Computed values

| Crystal | Space group | System | Method | Remark | Substitution energy [eV] |
|---|---|---|---|---|---|
| Mg3CdZn2S6 | R3m | P substituting for S (site 5 of 6), 1 in 18 | GGA-PBEsol | doubtful: it relaxed to a cell whose proportions differ from the given one's by over 8% | 2.38 |
| CaGeTe2 | R-3m | Sb substituting for Te, 1 in 14 | MACE-MPA-0 (machine-learned potential) | - | 1.01 |
| TlTe | C2/c | Pb substituting for Tl, 1 in 16 | DFT-LDA | doubtful: it includes the strain energy of another functional's geometry | -0.07 |
| N4 Ta2 Zn1 | I4_1/amd | gallium on the zinc site, 1 in 4 | MACE-MPA-0 (machine-learned potential) | - | -0.57 |
| Ga7Te10 | R32 | Al substituting for Te (site 1 of 5), 1 in 20 | HSE06 hybrid DFT | doubtful: it includes the strain energy of another functional's geometry | 2.91 |
| Heusler TiCo2Al | Fm-3m | Hg substituting for Al, 1 in 8 | r2SCAN+rVV10 | - | 2.70 |
| Ag2 O3 | Fdd2 | hafnium on the silver site, 1 in 12 | r2SCAN meta-GGA | doubtful | -10.17 |
| stannite Cu2ZnSnSe4 | - | manganese on the copper site, 1 in 8 | GGA-PBEsol | - | 0.35 |
| C1 La1 O1 | C2/m | phosphorus on the carbon site, 1 in 8 | HSE06 hybrid DFT | - | 1.37 |
| beta-MgMoO4 | - | titanium on the magnesium site (site 2 of 2), 1 in 4 | optB88-vdW | doubtful: it includes the strain energy of another functional's geometry | 0.44 |
| Mo3 Ta1 | P4/nmm | zirconium on the tantalum site, 1 in 8 | r2SCAN+SOC | - | 0.49 |
| ordered Hf0.5Ti0.5SeTe | P3m1 | iodine on the tellurium site (site 2 of 4), 1 in 12 | HSE06+D3(BJ) | doubtful: it includes the strain energy of another functional's geometry | -0.33 |